Crystal  Symmetry  Case  Theory  Remark  Result
TlPt2S3  P-3m1  -  Boltzmann equation in r2SCAN+rVV10  relaxed again to a c axis 7% shorter than its try's  fractional contribution of intermode tunnelling to κph at T = 300 K from the phonon Boltzmann equation in r2SCAN 5.95 %; average phonon linewidth-to-frequency ratio at 300 K from the Boltzmann transport equation with r2SCAN 1.22 %
YCo₆P₄  P6̄m2, #187  -  DFT-r2SCAN  -  net magnetization 0.00 μB per atom
Li₂SrSiTe₄  I4̄2m, #121  -  Boltzmann equation in r2SCAN  -  fractional contribution of intermode tunnelling to κph at T = 300 K from the phonon Boltzmann equation in r2SCAN 6.46 %; ratio of κL in the most conductive direction to that in the least conductive at 300 K (Boltzmann transport, r²SCAN) 1.32; 300 K lattice thermal conductivity (LTC) in the lowest-κ direction from r2SCAN Boltzmann transport calculations 1.09 W/mK; average phonon linewidth-to-frequency ratio at 300 K from the Boltzmann transport equation with r2SCAN 2.71 %; r²SCAN-calculated mean κph at 300 K 1.32 W/mK
Y2CuGe3  Fmmm  -  DFT-r2SCAN  -  r2SCAN square-wire resistivity ρ (w = 8 nm, T = 300 K, any SOC correction included) 64.6 μΩ-cm; Drude relaxation time at 300 K (r2SCAN, with any spin-orbit correction) 10.1 fs; electrical resistivity due to phonon scattering at 77 K in the Ziman approximation, using r2SCAN with any correction for spin-orbit interaction 9.73 μΩ-cm; plasma energy ħω_p calculated with r2SCAN, including any SOC shift 3.09 eV; relative increase in electron-phonon resistivity with temperature at 300 K in r²SCAN (spin-orbit correction included, if any) 0.351 % per K; r2SCAN electrical resistivity anisotropy ratio (max/min, including any SOC correction) 1.55
Ca₃Ga₂P₄(010) slab  C2/c, #15  -  DFT-r2SCAN  -  surface formation energy 0.70 J m⁻²
Mo2C  Pbcn  (110) surface  DFT-r2SCAN  -  surface formation energy 2.99 J m⁻²
antiperovskite Sc₃PbB  -  -  r2SCAN+rVV10  -  net magnetization 0.00 μB per atom
CuAlGeS4  I-4  -  DFT-r2SCAN  -  formation enthalpy -0.73 eV atom⁻¹